optB86b-vdW predicts that a neutral missing gallium atom (site 5 of 5) in triclinic Ga$_5$In$_2$Sb$_7$ (#1) (vs. pure elements, 28 atoms/cell) (remark: doubtful: it includes the strain energy of another functional's geometry) has a formation energy of 1.72 eV. DFT-PBEsol predicts that the (001) orthorhombic Pt$_5$Rh$_2$Fe$_2$ surface (#69) (11.5 Å thin film) has a surface energy of 2.41 J/m2. HISS predicts that a (0001)-oriented film of RhIr$_2$Mg$_6$ (approximately 8 Å thick, indexed in the ordered unit cell, with Ag on the outermost Mg sites) has a calculated band gap of 0.00 eV. DFT-PBEsol gives orthorhombic NiPtFeMn (#44) a lattice constant a of 3.614 Å, a lattice constant b of 3.664 Å and a lattice constant c of 7.294 Å. DFT-PBEsol predicts that tetragonal W$_3$Si$_4$ (#139) (remark: without LO-TO splitting) has a highest zone-center phonon of 439 cm-1. r2SCAN+SOC gives the (010) triclinic Cu$_3$Au$_2$Pt$_2$ surface (#2) (10.7 Å thin film) a density of states within about 0.2 eV of the Fermi level of 0.470 states/eV per atom. r2SCAN+D3(BJ) predicts that monoclinic MoWSe$_2$Te$_2$ (#8) has a formation energy of -0.43 eV/atom. GW (G0W0@PBE) predicts that cubic TiSrO$_3$ has a calculated band gap of 3.39 eV. In experiments on it, the band gap is 3.2 eV (bulk). HISS predicts that the (110) surface of Mg2STe (I-42d) (4.3 Å film) (remark: doubtful: it includes the strain energy of another functional's geometry) has a surface energy of 0.39 J/m2. DFT-r2SCAN gives orthorhombic TiAg$_2$Te$_3$ (#36) a calculated band gap of 0.36 eV. r2SCAN+SOC predicts that tungsten at the bismuth position in rhombohedral Bi$_3$La$_8$Te$_4$Se (#166) (sublattice concentration 1/6) has a density of states within about 0.4 eV of the Fermi level of 0.512 states/eV per atom. DFT-r2SCAN gives iodine at the sulfur position (next to 3 Ge) in monoclinic SnGe$_6$S$_3$Te$_4$ (#8) (sublattice concentration 1/6) a calculated gap between filled and empty levels of 0.000 eV. DFT-r2SCAN gives substitutional sulfur (site 1 of 2) in graphite (C) (#194) (sublattice concentration 1/48) (remark: doubtful: it includes the strain energy of another functional's geometry) a substitution energy of 5.52 eV. rev-vdW-DF2 predicts that trigonal MoTaSi$_2$C$_4$ (#156) has a density of states within about 0.2 eV of the Fermi level of 0.410 states/eV per atom. DFT-PBEsol predicts that trigonal Al$_4$CuAg$_2$Ir (#156) has a bulk modulus of 132 GPa. DFT-PBEsol predicts that rhombohedral PtNiF$_6$ (#148) has a largest spin moment on one atom of 1.597 μB.